Simulation summary

formula & space group & system & functional & bulk modulus B [GPa] \\
\hline
hexagonal Mg$_2$Y$_2$O$_5$ & No. 194 & - & r²SCAN & 128 \\
Ti2Au4Cd3 & P-3m1 & - & PET-MAD-S 1.6 (machine-learned potential) & 108 \\
W2FePt9 & P4/mmm & - & r²SCAN & 273 \\
hexagonal ZrPdSi & No. 189 & - & PET-OMat-S (machine-learned potential) & 150 \\
tetragonal TiPd$_2$In & No. 123 & - & r²SCAN & 141 \\
SrAg4 & I4/mmm & - & PET-MAD-S 1.6 (machine-learned potential) & 56 \\
orthorhombic Ir$_5$Al$_6$ & No. 71 & - & GGA-PBEsol & 212 \\
monoclinic Nb$_4$Pt$_2$In$_5$ & No. 10 & - & PET-MAD-S 1.6 (machine-learned potential) & 124 \\
rhombohedral CsNaTlBi & No. 160 & - & MACE-MPA-0 (machine-learned potential) & 11 \\
orthorhombic Ti$_4$CoGa$_3$ & No. 25 & - & PET-OMat-S (machine-learned potential) & 123 \\
monoclinic Pb$_3$Sn$_2$HgS$_6$ & No. 12 & - & PET-MAD-S 1.6 (machine-learned potential) & 29 \\
trigonal Zn$_2$Hg$_2$SSe$_3$ & No. 156 & same cell size and shape as Cd$_2$Hg$_2$SSe$_3$ & GGA-PBEsol & 33 \\
monoclinic Hg$_3$Sn$_3$Se$_4$Te$_2$ & No. 12 & - & PET-OMAD-S (machine-learned potential) & 56 \\
monoclinic FeCo$_2$Pt$_5$ & No. 8 & - & EAM (force field) & 254 \\
CoAgCu5 & R3m & - & SevenNet-0 (machine-learned potential) & 126 \\
Sr2Pt4Si3 & I-4m2 & - & PET-OMat-S (machine-learned potential) & 105 \\